{"formula": "Sr₂Rh₅B₂ (strontium rhodium boride)", "sg": "R3̄m", "xc": "DFT-r2SCAN", "bulk modulus [GPa]": 136}
{"formula": "TiTaCu", "sg": "P4/nmm", "xc": "DFT-r2SCAN", "bulk modulus [GPa]": 158}
{"formula": "Y-Fe-Al compound YFe₄Al₈", "sg": "I4/mmm", "xc": "DFT-r2SCAN", "bulk modulus [GPa]": 118}
{"formula": "K₃BeF₅ (potassium beryllium fluoride)", "sg": "I4/mcm", "xc": "DFT-r2SCAN", "bulk modulus [GPa]": 36}
{"formula": "AgNiAuO4", "sg": "Imma", "xc": "r2SCAN+U", "bulk modulus [GPa]": 137}
{"formula": "Er-Cu-Pb compound ErCuPb", "sg": "P6₃mc", "xc": "DFT-r2SCAN", "bulk modulus [GPa]": 80}
{"formula": "La-Cu-Zn compound La₂CuZn₂", "sg": "C2/m", "xc": "DFT-r2SCAN", "bulk modulus [GPa]": 52}
{"formula": "BaPdGa3", "sg": "Cmcm", "xc": "DFT-r2SCAN", "bulk modulus [GPa]": 66}
{"formula": "Y₆FeSi₂S₁₄", "sg": "P3", "xc": "DFT-r2SCAN", "bulk modulus [GPa]": 72}
{"formula": "Th₂Ru₆C₅ (thorium ruthenium carbide)", "sg": "P4/mbm", "xc": "DFT-r2SCAN", "bulk modulus [GPa]": 257}
{"formula": "Rb2PtF6", "sg": "P-3m1", "xc": "DFT-r2SCAN", "bulk modulus [GPa]": 30}
{"formula": "pyrite-type Ir₃Te₈", "sg": "R3̄", "xc": "r2SCAN+rVV10", "bulk modulus [GPa]": 80}